Computed values

With PBEsol on HSE06 geometries, we obtain for Y on Zr's site next to interstitial H in monoclinic ZrO2 [P21/c] (charge -1, spin 1/2, about C1 symmetry, nucleus: Zr with 7 O at 2.05 to 2.29 Å, 5.7 Å from the atom with the most spin) (remark: hardly checked against measurements for such a metal; this charge is never the stable one; much of the isotropic part may be the PAW potential's error; the isotropic part is numerically unsure by about 3 MHz; the orbital term is left out, and may be large; the isotropic part lacks core polarization) an isotropic ⁹¹Zr hyperfine coupling a of -6.20 MHz. With PBEsol on HSE06 geometries, we obtain for the Ta$_{\mathrm{Hf}}$-N$_{\mathrm{O}}$ complex in ordered Hf$_{0.5}$Zr$_{0.5}$O$_{2}$ [Pc, No. 7] (polar orthorhombic phase, Hf and Zr in alternate (001) planes, charge +1, spin 1/2, on the O site with 2 Hf and 1 Zr at a mean 2.11 Å, about C1 symmetry, nucleus: Zr with 6 O at 2.03 to 2.26 Å and 1 N at 2.28 Å, 2.28 Å from the atom with the most spin) (remark: hardly checked against measurements for such a metal; this charge is never the stable one; the isotropic part is numerically unsure by about 3 MHz; the isotropic part lacks core polarization) an isotropic ⁹¹Zr hyperfine coupling a of 7.42 MHz.